First-principles data

Ti2FeIr2PdAl2 (space group P-4m2), +2% biaxial strain in the (001) plane, other dimensions held by DFT (PBEsol) => lowest optical phonon at the zone centre (negative if imaginary) 88.59 cm⁻¹
Zn2HgSe2Te (space group Cm), +0.75% shear strain between [100] and [010] by SOGGA => lowest optical phonon at the zone centre (negative if imaginary) 18.40 cm⁻¹
intermetallic CuYIn (space group P63/mmc) by PET-OMAD-S (machine-learned potential) => lowest optical phonon at the zone centre (negative if imaginary) -46.09 cm⁻¹
CsCaIrH6 (space group F-43m) by rev-vdW-DF2 => lowest optical phonon at the zone centre (negative if imaginary) 52.39 cm⁻¹
intermetallic BaMgAu (space group P4/nmm) by HISS (remark: doubtful: it relaxed to a cell whose proportions differ from the given one's by over 8%) => lowest optical phonon at the zone centre (negative if imaginary) 45.88 cm⁻¹
intermetallic CsK2Au3Bi2 (space group R-3m) by DFT (PBEsol) => lowest optical phonon at the zone centre (negative if imaginary) 29.01 cm⁻¹
barium magnesium arsenide (Ba3Mg2As4) (space group C2/m) by DFT (PBEsol) => lowest optical phonon at the zone centre (negative if imaginary) 53.80 cm⁻¹
intermetallic Mg3Cu2In (space group P4/mmm), on the lattice of Mg3Au2In by DFT (PBEsol) => lowest optical phonon at the zone centre (negative if imaginary) 61.48 cm⁻¹
In4BPSb4 (space group R3m) by DFT (r2SCAN) => lowest optical phonon at the zone centre (negative if imaginary) 26.95 cm⁻¹
PbSnTe2 (space group R3m), +2.4% uniaxial strain along [1-100], other dimensions held by hybrid DFT (HSE06) => lowest optical phonon at the zone centre (negative if imaginary) 37.66 cm⁻¹
VMoSi2C4 (space group P3m1) by hybrid DFT (HSE06) => lowest optical phonon at the zone centre (negative if imaginary) 94.84 cm⁻¹
scandium gallium aluminum nitride (ScGa6AlN8) (space group P-42m) by PET-OMAD-S (machine-learned potential) => lowest optical phonon at the zone centre (negative if imaginary) 132.1 cm⁻¹, mean lattice thermal conductivity at 300 K 66.92 W/(m K), lattice thermal conductivity across the c axis at 300 K 71.42 W/(m K), lattice thermal conductivity along the c axis at 300 K 57.92 W/(m K), mean lattice thermal conductivity at 300 K with a single isotope of each element 70.97 W/(m K)
RePd2 (space group Cmcm) by DFT (PBEsol) => lowest optical phonon at the zone centre (negative if imaginary) 116.4 cm⁻¹
tungsten silicide (WSi) (space group P4/nmm) by PET-OMAD-S (machine-learned potential) => lowest optical phonon at the zone centre (negative if imaginary) 162.6 cm⁻¹
Al4NP2Bi (space group P-4m2) by DFT (r2SCAN) => lowest optical phonon at the zone centre (negative if imaginary) 51.71 cm⁻¹
T′-La2CuO4 (space group I4/mmm), +1% biaxial strain in the (110) plane by PET-MAD-S 1.6 (machine-learned potential) => lowest optical phonon at the zone centre (negative if imaginary) 114.9 cm⁻¹
Ca3PBr3 (space group Pm-3m), -1.5% uniaxial strain along [001] by r2SCAN+D3(BJ) => lowest optical phonon at the zone centre (negative if imaginary) 40.52 cm⁻¹, mean electronic relative permittivity 4.538, long-wavelength refractive index (mean over directions) 2.130
calcium lanthanum indium nitride (Ca2LaInN) (space group P4/mmm) by PET-MAD-S 1.6 (machine-learned potential) => lowest optical phonon at the zone centre (negative if imaginary) 79.31 cm⁻¹
intermetallic YPb2 (space group Cmcm), +1.5% biaxial strain in the (100) plane by DFT (r2SCAN) => lowest optical phonon at the zone centre (negative if imaginary) 29.02 cm⁻¹
hexagonal La2O3 (space group P-3m1), +1.8% shear strain between [1-100] and [0001] by DFT (PBEsol) => lowest optical phonon at the zone centre (negative if imaginary) 103.8 cm⁻¹, mean lattice thermal conductivity at 300 K 3.853 W/(m K), lattice thermal conductivity across the c axis at 300 K 3.895 W/(m K), lattice thermal conductivity along the c axis at 300 K 3.770 W/(m K), mean lattice thermal conductivity at 300 K with a single isotope of each element 3.854 W/(m K)
Ga3AlN3As (space group P3m1) by DFT (r2SCAN) => lowest optical phonon at the zone centre (negative if imaginary) 67.51 cm⁻¹
Hf2Ge (space group I4/mcm) by hybrid DFT (HSE06) => lowest optical phonon at the zone centre (negative if imaginary) 80.74 cm⁻¹
Fr2Ga2Sb2O (space group C2/m) by DFT (r2SCAN) => lowest optical phonon at the zone centre (negative if imaginary) 36.06 cm⁻¹
intermetallic AuAgIn3Sn (space group Pmm2) by hybrid DFT (HSE06) => lowest optical phonon at the zone centre (negative if imaginary) 48.48 cm⁻¹